Hf2NiAg3 [P4mm]
functional: DFT-r2SCAN
NN Hf–Ag separation: 2.68 angstrom
NN Hf–Ni separation: 2.72 angstrom
minimum Ag–Ag interatomic distance: 2.82 angstrom